First-principles data

## reaction Ru(C2H5)Cp(CO)2* + O* → Ru(C2H4)Cp(CO)2* + OH* on Ru(0001) precovered with 7.5 O per nm², A = 1.59 nm²
harmonic transition-state theory on r²SCAN+rVV10//rev-vdW-DF2 results
remark: the same calculation in rev-vdW-DF2 missed its lab check on clean surfaces' barriers; an adsorbed state may be short-lived; may be too fast, as any rise to the separated fragments isn't counted
log10 k_fwd (s⁻¹ per site, unit coverages) at 200 °C: -2.7
log10 k_fwd (s⁻¹ per site, unit coverages) at 300 °C: 0.1
log10 k_fwd (s⁻¹ per site, unit coverages) at 400 °C: 2.1

## B₂H₆/β-Si₃N₄(0001) with 6.0 NH₂ and 6.0 NH per nm², associative (non-dissociative) adsorption at 0.67 nm⁻²
r²SCAN+rVV10 results
minimum non-bonding separation of adsorbate B from surface N: 3.16 Å
largest change in boron-hydrogen bond length on adsorption: 0.004 Å

## surface of dried amorphous SiO₂, with exposed Si atoms under strain and 1.4 free OH per square nanometre, N atom (bonded to 3 Si, and to Si of the surface) of intact adsorbed trisilylamine, areal coverage of 0.69 per square nanometer
r²SCAN ΔSCF on r²SCAN+rVV10 geometries results
remark: its lab check passed, but had no case like this; one small patch, and a learned potential made the glass; the surface is metastable, as it has a lower form; at best metastable, as a reacted form is lower
binding energy E_b of the nitrogen 1s level with respect to the vacuum level of the surface without adsorbates (calibrated to one measured line): 405.36 eV

## rearranged form of bare monoclinic HfO2(001), after replacing 2.8 O per nm² by 2 F each, reaction O(surface) + 2 HF(g) → 2 F(surface) + H2O(g), 1.05 nm² cell
rev-vdW-DF2//r²SCAN+rVV10 results
remark: not checked against measurements
average reaction energy from zero to this coverage: -2.56 eV
mean energy change of the reaction on going from 0.9 nm⁻² to this coverage: -2.41 eV

## bare W(110), MoO2Cl2 adsorbed on a full inhibitor layer of butanal (bound by butanal → C4H7O* + ½ H2; 4.0 per nm²), less one molecule per cell,, 1.48 nm² cell
r²SCAN+rVV10 results
shortest molybdenum–oxygen distance, from the molecule to an inhibitor: 2.06 Å
d_min(O_molecule–W_surface): 1.96 Å
z-position of the precursor Mo relative to the top heavy atom of the undisturbed layer: -2.3 Å
sum of the Bader net atomic charges over the adsorbed molecule: -1.42 e

## one Mo atom on free-standing pristine monolayer 1T-SnS2
RPBE on r²SCAN+rVV10 geometries results
remark: not checked against measurements; assumes that the spin changes freely
energy barrier for passing through the monolayer from its lowest-energy site: 3.29 eV

## Mo substituting for Rh at the Σ3 (112)[1-10] symmetric tilt grain boundary in CsCl-type RhAl, substituting on the most compressed Rh site, one solute atom per 0.87 nm²
r²SCAN results
remark: not checked against measurements
segregation energy E_seg (zero: solute substituting in bulk RhAl, negative: bound): 0.23 eV

## the gas-phase dissociative ionization e⁻ + BrF2 → BrF + F⁺ + 2 e⁻
ωB97M-V//ωB97X-D3(BJ) results
remark: not checked against measurements
thermodynamic threshold (T = 0 K): 18.70 eV

## O* on Mo(110) with 1.7 pre-adsorbed C₆H₆* per nm², A = 1.75 nm²
rev-vdW-DF2 results
remark: this method missed its lab check on clean surfaces; the clean surface's cell may differ in width
adsorption energy difference from the bare surface (positive if weaker): -0.04 eV

## GaN(0001), with three F for every four top Ga atoms, etch step *GaF2 + *N + HF(g) + HF(g) → *GaF2-F + *N-H + HF(g) (HF splitting its H-F bond over GaF2 and N, with a second HF as the proton's relay), cell area 1.05 nm²
r²SCAN+rVV10 results
remark: other bonds change too; the polar slab has an unscreened field; the product isn't quite the equation's
ΔE_ZPE for the reaction, from isolated reactants to isolated products: 0.11 eV

## InMe3 adsorbed on hydroxylated monoclinic ZrO2(-111), with 4.5 bridging OH per nm², associative (non-dissociative) adsorption at 0.75 nm⁻²
HSE06-D3//r²SCAN+rVV10 results
remark: not checked against measurements; a bond of the surface opens
adsorption energy E_ads (negative = exothermic): -1.53 eV

## MgCp2 adsorbed on bare Co(0001), coverage 1.19 per nm², intact
r²SCAN+rVV10 results
remark: partly dissociated, with a bond stretched by over 18%; at best metastable, as a reacted form is lower in r2SCAN+rVV10
q_ads (Bader, net): 0.20 e
change in work function on adsorption (ΔΦ): -1.49 eV
adsorbate magnetic moment, Hirshfeld spin analysis, magnitude: 0.14 Bohr magnetons

## Si(100)-(2×1), with one H on each dimer atom, etch step H(g) → H (on its neighbour Ge), with the surface's Si-Ge parted (the first reaction of H• near the Si-Ge back bond of (*Ge)2(*SiH)SiH; Ge in place of two of the site's Si neighbours), 1.18 nm² cell
HSE06-D3(BJ)//r²SCAN+rVV10 with a ωB97M-V cluster correction results
remark: not checked against measurements
ΔE from the separated reactants to the product: -0.81 eV

## the reaction SiH2OC(CH3)(CHC(CH3)(O))* → acac* + SiH2* on Si-terminated PtSi(011) (axes b < a < c), acac: acetylacetonate
harmonic transition-state theory on rev-vdW-DF2 results
remark: this method missed its lab check on barriers; a much lower path may exist
log10(k_1/s⁻¹), forward step, T = 200 °C: 1.7
log10(k_1/s⁻¹), forward step, T = 300 °C: 4.0
log10(k_1/s⁻¹), forward step, T = 400 °C: 5.6
log10 of the site-normalized backward rate constant in s⁻¹ at unit coverages, 300 °C: 6.1

## As₂Se₃ glass, reaction As-As + H2O → As-OH + H-As of one molecule with one As-As bond, at one 2.57 Å bond picked for a low transition state and for a low product, with the attacked As bonded to 2 Se and 1 As, and the leaving As to 2 Se and 1 As at angles of 97° and 98° to the bond
rev-vdW-DF2 on r²SCAN+rVV10 geometries results
remark: barely checked against measurements; a learned potential made the glass; probably about 0.2 eV too low, to judge by coupled cluster on molecules; a higher saddle may lie on the way
energy of the transition state with respect to the separated reactants (free molecule and glass): 0.86 eV
reaction barrier measured from the molecule's most stable state beside the bond: 1.19 eV

## Al3Zr (I4/mmm), Co on Al's site, the 4e Al site, D023 structure
GGA-PBEsol results
remark: not checked against measurements
formation energy relative to the most stable Co site in the extreme Al-rich limit, where a native defect has zero formation energy: 1.46 eV
formation energy relative to the most stable Co site in the extreme Zr-rich limit, where a native defect has zero formation energy: 0.43 eV
defect formation energy relative to the lowest-energy Co site, with chemical potentials halfway between their extremes: 0.43 eV

## electron-impact cracking of AsO₂(OH) gas to AsO₂⁺ + OH + 2e⁻
r²SCAN-D4//ωB97X-D3(BJ) results
remark: not checked against measurements
thermodynamic threshold (T = 0 K): 13.84 eV

## amorphous InGaZnO₄ quenched at 3 K/ps, Ga atom (bonded to 5 O; 3.57 Å from the defect) at an O vacancy (charge 0; the missing O was bonded to 1 Ga and 3 Zn; nearest metals Ga at 1.6 Å, Zn at 1.8 Å, Zn at 1.8 Å, Zn at 3.1 Å and Ga at 3.4 Å)
LAK on r²SCAN geometries results
remark: such values missed their lab check; a learned potential made the glass
⁷¹Ga quadrupole coupling constant (C_Q): -10.0 MHz

## Au (Fm-3m), free-standing 1.32 nm diameter [100] nanowire, 32 atoms per repeat, 300 K, current along the wire
RPBE on rescaled r²SCAN geometries results
remark: not checked against measurements
ballistic Landauer conductance: 13.7 G₀
G_ballistic/A: 0.753 ×10¹⁵ S/m²
conductance per unit cross section relative to bulk in the ballistic limit: 0.898
fraction of bulk conductivity at the same constant scattering time: 0.705

## RuCl₂(NH₂) → RuCl₂ + NH₂ (gas phase)
r²SCAN-D4//ωB97X-D3(BJ) results
remark: not checked against measurements
0 K bond dissociation energy: 2.28 eV

## CF₂/Ta(110), clean surface, associative (non-dissociative) adsorption at 0.81 nm⁻²
rev-vdW-DF2 results
remark: at best metastable, as a reacted form is lower in r2SCAN+rVV10
minimum C-Ta distance between adsorbate C and surface Ta: 2.10 Å

## amorphous In-Ga-Zn-O (In:Ga:Zn = 4:1:1), O atom (bonded to 1 In, 1 Ga and 2 Zn; 2.36 Å from the defect) at an O vacancy (charge +2; the missing O was bonded to 3 In and 1 Zn; nearest metals In at 2.3 Å, In at 2.4 Å, In at 2.4 Å, Zn at 2.7 Å and Ga at 3.6 Å)
r²SCAN results
remark: such values missed their lab check; a learned potential made the glass; includes a lasting rearrangement of the glass; the sign means little, as η is near 1
¹⁷O quadrupole coupling constant (C_Q): 3.50 MHz
asymmetry parameter of the nuclear quadrupole interaction: 0.90

## the gas-phase ligand exchange Ru(C2H5)Cp(CO)2 + SiCl4 → RuCpCl(CO)2 + SiCl3CH2CH3
PBE0-D3(BJ)//ωB97X-D3(BJ) results
remark: not checked against measurements
enthalpy change of the reaction at 298 K: -25.1 kJ mol⁻¹

## cubic diamond (carbon), Ni(C) defect, -1 charge state with 3 unpaired e⁻
r²SCAN + T-matrix results
remark: not checked against measurements; leaves out scattering by the defect's spin or reorientation
resonant frequency of phonon–defect scattering: 8.0 THz